At the rev-vdW-DF2 level, the reaction Ru(Cp)* → Ru* + (Cp)* on Al/Ru-terminated RuAl(110) (remark: a much lower path may exist; DFT didn't follow the whole path) shows a Ru–C distance in the transition state, breaking bond of 2.72 Å, a magnitude of the TS imaginary frequency with the slab atoms held fixed of 94 1/cm, a net adsorbate charge at the transition state from Bader analysis of -1.20 e and a zero-point energy correction to the forward activation energy of -0.11 eV.
At the rev-vdW-DF2 level, the reaction Ru(C2H5)Cp(CO)2* → Ru(C2H5)(CO)2* + (Cp)* on Ru(0001) precovered with 1.9 (Cp) per nm² (slab area 1.59 × 10⁻¹⁴ cm² per cell) (remark: DFT didn't follow the whole path) shows a Ru–C distance in the transition state, breaking bond of 2.20 Å, a magnitude of the TS imaginary frequency with the slab atoms held fixed of 55 1/cm, a net adsorbate charge at the transition state from Bader analysis of -1.21 e and a zero-point energy correction to the forward activation energy of -0.11 eV.